Q: What does PBEsol give for TiCu2P in I41/amd (r2SCAN structure)?
A: The ⟨vF⟩ is 3.34 ×10⁵ m/s.

Q: What does HSE06 (partly with r2SCAN force constants) + T-matrix and Boltzmann transport give for Se(N) in aluminum nitride (defect charge -1, concentration 1e20 cm⁻³, carrier-phonon scattering not included) (remark: the same calculation in r2SCAN missed its lab check on dopants that give free carriers; the defect's scattering is probably a little low)?
A: The lattice thermal conductivity perpendicular to the c axis at 300 K is 115 W m⁻¹ K⁻¹ and the c-axis lattice thermal conductivity κL at 300 K is 114 W m⁻¹ K⁻¹.

Q: What does r2SCAN+rVV10 give for atomic H adsorbed on bare monoclinic ZrO₂(001) (adsorbate loading of 0.93 per nm²) (remark: the surface is metastable, as it has a lower form)?
A: The adsorbate net charge from Bader analysis is 0.57 e, the adsorption-induced change in vacuum level, ΔE_vac is -0.11 eV and the absolute Hirshfeld spin moment of the adsorbate is 0.03 μ_B.

Q: What does HSE06-D3(BJ)//r2SCAN+rVV10 give for the reaction N-H* + HfCl4 → N-HfCl3* + HCl at a full inhibitor layer of pivalic acid (bound by tBuCOOH + NH2* → C5H9O2* + NH3; 3.4 per nm²), less one molecule per cell, on a-Si₃N₄ with 4.3 NH₂/nm² and 4.3 NH/nm² (1.16 nm² surface unit cell) (remark: not checked against measurements; from a constrained structure, not a true saddle; its edge-sharing tetrahedra may be unusually reactive; one patch of a glass that a learned potential made; the slab has a lower form; the true top may be higher)?
A: The ΔE‡ relative to the separated reactants is 0.31 eV, the Ea from the adsorbed state is 1.78 eV and the increase in TS energy caused by the inhibitor, relative to the uninhibited surface, each at its best site is 1.80 eV.

Task: estimate the PBE0-D3(BJ)//ωB97X-D3(BJ) result for the gas-phase dissociative ionization e⁻ + HfH3Cl → HfH3⁺ + Cl + 2 e⁻ (remark: not checked against measurements).
Answer: 0 K thermochemical limit for the reaction 12.89 eV

Task: estimate the r2SCAN result for an O atom (bonded to 2 In and 2 Zn at 2.01 to 2.13 Å) in In-Zn-O in the amorphous phase (In:Zn at. ratio 1:2) (quenched sample no. 1, free of defects) (remark: such values missed their lab check; a learned potential made the glass).
Answer: ¹⁷O quadrupole coupling constant (C_Q) -3.50 MHz and EFG asymmetry parameter η 0.62

Q: What does B3LYP-D4/C-PCM with no outer waters give for the [WF₆(H₂O)] species in an aqueous medium (capped trigonal prismatic, singlet)?
A: The harmonic frequency of the highest-energy normal mode is 3767 cm⁻¹.

Q: What does PBE0-D3(BJ)//ωB97X-D3(BJ) give for the gas-phase dissociative electron attachment e⁻ + ScCl2I → ScCl2 + I⁻ (remark: not checked against measurements)?
A: The 0 K thermochemical limit for the reaction is 0.80 eV.